DFT results

Crystal  Functional  Remark  Common logarithm of the rate constant of the forward reaction in s⁻¹ per site, at 200 °C and unit coverages  Common logarithm of the rate constant of the forward reaction in s⁻¹ per site, at 300 °C and unit coverages  Common logarithm of the rate constant of the forward reaction in s⁻¹ per site, at 400 °C and unit coverages  lg(k_rev/s⁻¹) at 300 °C, site-normalised, unit coverages
reaction NH2* + O* → NH* + OH* on Ni/Si-terminated NiSi(010) (axes b < a < c)  harmonic transition-state theory on rev-vdW-DF2  this method missed its lab check on barriers  3.2  4.9  6.1  5.7